Calculated properties

Formula & Space group & System & Theory & Remark & Result \\
\hline
Ga$_{2}$OSc$_{4}$ & - & (100) surface slab, thickness ≈ 8 Å, indices referred to the ordered cell & r²SCAN & - & vacuum work function 3.10 eV \\
Ag$_{3}$Se$_{4}$Te(010) & No. 31 & 14.5 Å thick & r2SCAN+SOC & doubtful: it includes the strain energy of another functional's geometry & surface formation energy 0.10 J/m2 \\
ordered Zr$_{0.75}$Ti$_{0.25}$N(100) & No. 139 & 11.2 Å thick & HSE & doubtful: it includes the strain energy of another functional's geometry & surface formation energy 1.46 J/m2 \\
TiNiAl5 & R3m & Ta substituting for Ti, 1 in 4 & r²SCAN & - & ΔE$_{sub}$ 0.19 eV \\
Y2HfN3 & P-3m1 & Ta substituting for Hf, 1 in 4 & r2SCAN+SOC & - & ΔE$_{sub}$ 1.92 eV \\
N$_{3}$NbTa$_{2}$ & No. 194 & neutral O interstitial, 48-atom supercell, elemental reference states & r²SCAN & - & formation energy 1.94 eV \\
AlBa$_{2}$Pt$_{2}$(10$\bar{1}$1) & No. 166 & 15.0 Å thick & MS0 & doubtful: the cells may differ in a second way, such as a distortion that only some of them made, so their differences needn't come from the stated change & electronic DOS in a window of about ±0.2 eV centered on the Fermi energy 0.631 states/eV per atom \\
SrAgO2 & P4/mmm & - & MACE-MPA-0 (machine-learned potential) & - & elastic stiffness constant C$_{44}$ 18.90 GPa; ν$_{H}$ 0.287; longitudinal acoustic velocity (polycrystalline average) 4.707 km s⁻¹; polycrystalline transverse sound velocity 2.573 km s⁻¹; Debye temperature from elastic constants 343.8 K \\